| formula | symmetry | case | functional | remark | result |
|---|---|---|---|---|---|
| wurtzite ZnO | P63mc | interstitial Pd, in the lowest form on its migration path | DFT (PBEsol) | a rival form or path lies close; not checked against measurements | V$_{rel}$ (q = 0) 18.2 Å3 |
| α-GaN | - | $\mathrm{Cd_{Ga}}$-$\mathrm{B_{Ga}}$ complex, in its lowest form at each charge | hybrid DFT (HSE06) | not checked against measurements | V$_{rel}$ (q = 0) -4.5 Å3; rate of change of formation energy with (001) in-plane biaxial tensile strain at charge 0 87 meV/%; dE_f/dε for uniaxial stress ∥ [100] (ε > 0 in tension, q = 0, min. over orientations) 12 meV/%; highest slope of formation energy vs. tensile strain among defect orientations, uniaxial stress along [100], charge 0 57 meV/% |
| C-type Y$_2$O$_3$ | - | $\mathrm{Va_{Y}}$-$\mathrm{Mg_{Y}}$ complex, in the lowest form on its migration path | DFT (PBEsol) | the pair may not be bound; a rival form or path lies close; not checked against measurements | relaxation volume for q = -4, E$_F$ at the VBM 10.1 Å3; V$_{rel}$ (q = -4, E$_F$ = CBM) -6.2 Å3 |
| zinc-blende GaP | - | point defect $\mathrm{Hg_{Ga}}$, in its lowest form at each charge | DD-r²SCAN | not checked against measurements | V$_{rel}$ (q = 0) 8.4 Å3; rate of change of formation energy with (001) in-plane biaxial tensile strain at charge 0 -54 meV/%; dE_f/dε for uniaxial stress ∥ [110] (ε > 0 in tension, q = 0, min. over orientations) -50 meV/%; highest slope of formation energy vs. tensile strain among defect orientations, uniaxial stress along [110], charge 0 -3 meV/% |
| corundum (Al$_2$O$_3$) | - | $\mathrm{Si_{Al}}$-$\mathrm{La_{Al}}$ complex, in its lowest form at each charge | hybrid DFT (HSE06) | not checked against measurements | relaxation volume for q = -1, E$_F$ at the VBM 28.3 Å3; V$_{rel}$ (q = -1, E$_F$ = CBM) 20.1 Å3; sensitivity of the defect formation energy to biaxial tensile strain in the (001) plane, charge state -1, electron chemical potential at the VBM -931 meV/%; minimum ∂E$_{form}$/∂ε over orientations, uniaxial tension along [100] with lateral relaxation, charge state -1, Fermi level at E$_v$ -356 meV/%; maximum strain derivative of the defect formation energy over orientations, uniaxial tension along [100], charge state -1, Fermi level at the VBM -289 meV/% |
| HfZrO4 | Pc | Mg on Hf's site next to Ti on Hf's site, an ordered alloy, in its lowest form at each charge | DD-r²SCAN | the pair may not be bound; not checked against measurements | relaxation volume for q = -3, E$_F$ at the VBM 3.0 Å3; V$_{rel}$ (q = -3, E$_F$ = CBM) -3.5 Å3 |
| monoclinic ZrO2 | P21/c | Ca on Zr's site next to Ta on Zr's site, in its lowest form at each charge | DFT (r2SCAN) | not checked against measurements | relaxation volume for q = -1, E$_F$ at the VBM 4.0 Å3; V$_{rel}$ (q = -1, E$_F$ = CBM) 3.8 Å3; sensitivity of the defect formation energy to biaxial tensile strain in the (001) plane, charge state -1, electron chemical potential at the VBM -76 meV/%; strain coefficient of the formation energy for uniaxial stress along [100], tension positive, charge state q = -1, E$_F$ = VBM -55 meV/% |
| 3C-SiC | - | $\mathrm{Va_{C}}$-$\mathrm{Al_{Si}}$ complex, in its lowest form at each charge | DD-r²SCAN | not checked against measurements | relaxation volume for q = +1, E$_F$ at the VBM 1.7 Å3; V$_{rel}$ (q = +1, E$_F$ = CBM) 1.4 Å3; sensitivity of the defect formation energy to biaxial tensile strain in the (001) plane, charge state +1, electron chemical potential at the VBM -33 meV/%; minimum ∂E$_{form}$/∂ε over orientations, uniaxial tension along [110] with lateral relaxation, charge state +1, Fermi level at E$_v$ -26 meV/%; maximum strain derivative of the defect formation energy over orientations, uniaxial tension along [110], charge state +1, Fermi level at the VBM -9 meV/% |
| rutile SnO$_2$ | - | point defect $\mathrm{Os_{Sn}}$, in its lowest form at each charge | hybrid DFT (HSE06) | not checked against measurements | V$_{rel}$ (q = 0) -3.6 Å3 |
| diamond-cubic Ge | Fd-3m, #227 | $\mathrm{F_{i}}$-$\mathrm{S_{Ge}}$ complex, in its lowest form at each charge | DD-r²SCAN | - | relaxation volume for q = -1, E$_F$ at the VBM 12.4 Å3; V$_{rel}$ (q = -1, E$_F$ = CBM) 4.7 Å3; minimum dE_f/dε over defect orientations for biaxial tensile strain in the (001) plane, q = -1, E$_F$ at the VBM -96 meV/%; maximum dE_f/dε over defect orientations for biaxial tensile strain in the (001) plane, q = -1, E$_F$ at the VBM -32 meV/%; minimum ∂E$_{form}$/∂ε over orientations, uniaxial tension along [110] with lateral relaxation, charge state -1, Fermi level at E$_v$ -75 meV/%; maximum strain derivative of the defect formation energy over orientations, uniaxial tension along [110], charge state -1, Fermi level at the VBM 44 meV/% |
| diamond cubic Si | Fd-3m, #227 | $\mathrm{Na_{i}}$-$\mathrm{Pt_{Si}}$ complex, in its lowest form at each charge | DD-r²SCAN | the spin is unsure | V$_{rel}$ (q = 0) 12.8 Å3; minimum dE_f/dε over defect orientations for biaxial tensile strain in the (001) plane, charge state 0 -217 meV/%; biaxial strain coefficient of the defect formation energy ((001) plane, tensile positive), highest value over all orientations, charge state 0 -42 meV/%; dE_f/dε for uniaxial stress ∥ [110] (ε > 0 in tension, q = 0, min. over orientations) -135 meV/%; highest slope of formation energy vs. tensile strain among defect orientations, uniaxial stress along [110], charge 0 -19 meV/% |
| rock-salt TiN | Fm-3m | S on Ti's site | RPBE | not checked against measurements | relaxation volume 4.2 Å3; dE_f/dε for biaxial strain in the (001) plane, tension positive -106 meV/%; formation energy change per unit tensile strain under [100] uniaxial stress -43 meV/% |
| anatase TiO2 | I41/amd | interstitial Be, in the lowest form on its migration path | hybrid DFT (HSE06) | not checked against measurements | relaxation volume for q = +2, E$_F$ at the VBM 4.5 Å3; V$_{rel}$ (q = +2, E$_F$ = CBM) 4.1 Å3 |